First-principles data

We ran r2SCAN meta-GGA on AlTi4N5 [I4/mmm] and found that its electrical resistivity at 300 K is 27.2 uOhm cm.